{"formula": "TaTiV2Si8", "sg": "No. 21", "xc": "PET-OMat-S (machine-learned potential)", "formation energy [eV per atom]": -0.49}
{"formula": "ordered Mg0.5Zn0.5Se", "sg": "No. 186", "xc": "PBE+D3", "remark": "doubtful: it includes the strain energy of another functional's geometry", "formation energy [eV per atom]": -0.96}
{"formula": "manganese disulphide", "sg": "No. 2", "case": "2D slab, 1 layer", "xc": "PET-OMat-S+D3(BJ) (machine-learned potential)", "formation energy [eV per atom]": -0.60}
{"formula": "D1a WNi4", "xc": "SevenNet-0 (machine-learned potential)", "formation energy [eV per atom]": -0.17}
{"formula": "YScSi3N4O3", "sg": "No. 35", "xc": "LDA", "remark": "doubtful: it includes the strain energy of another functional's geometry", "formation energy [eV per atom]": -2.52}
{"formula": "Ga3AlB2AsSb5", "sg": "No. 8", "xc": "LDA", "formation energy [eV per atom]": 0.14}
{"formula": "WGeSi", "sg": "No. 107", "xc": "rSCAN", "remark": "doubtful: it includes the strain energy of another functional's geometry", "formation energy [eV per atom]": -0.07}
{"formula": "CuAl3", "sg": "No. 221", "xc": "PET-OMat-S (machine-learned potential)", "formation energy [eV per atom]": -0.03}